Within r²SCAN+rVV10, C16H10BrNO2 (space group P-1, #2) is found to have a bulk modulus divided by modulus of rigidity of 2.11, a longitudinal wave velocity of 3.27 km s⁻¹, a S-wave velocity VS of 1.76 km s⁻¹, an average sound velocity of 1.97 km s⁻¹, a Debye characteristic temperature of 266 K and a minimum lattice contribution to the thermal conductivity of 0.78 W/m·K.